With r²SCAN+rVV10, we obtain for the band of the symmetric Al-C stretch of CH3 bonded to Al (one mode per cell) at the reacting site after the step O-SiMe3* + AlMe3 → O-AlMe2* + SiMe4 (earlier: SiMe3(NMe2) binds at O-H and loses NMe2 as HNMe2) on SiO2(101) (α-cristobalite, 4.9 single silanols/nm²) (1.6 nm² cell) (remark: the product may have lower forms) a ⟨d⟩ of the stretching bonds of 1.962 Å and an axial component of the bond's Cartesian interatomic force constant of 12.0 eV/Å².